DFT results

formula; system; method; remark; surface stress component parallel to the 5.96 Å lattice vector (positive = tensile) [N/m]; in-plane surface stress normal to the 5.96 Å lattice vector (positive = tensile) [N/m]; shear surface stress along the 5.96 Å cell edge (absolute value) [N/m]
freestanding (100)-oriented film of rocksalt GaN (Fm-3m, 8 cation layers thick); 2×2 in-plane cell, uptake of 3 H2O per face per 36 Å²; r2SCAN+rVV10; "not checked against measurements; it may have no barrier to the lower form; only metastable"; 1.15; 0.59; 0.02